LiNbO3-type zinc tin trioxide / HSE06+BSE / refractive index at 589 nm with excitons: 2.121
monoclinic CaMgTaN3 in C2 / HSE06+BSE / refractive index at 589 nm with excitons: 2.733